First-principles data

Er3Pd7P4 (space group C2/m) by r²SCAN → atomic volume 16.3 Å³/atom
La2RuPd (space group Amm2) by r²SCAN → imaginary part of the dielectric constant due to interband transitions at 3 eV 14, imaginary part of the dielectric constant due to interband transitions at 5 eV 8.0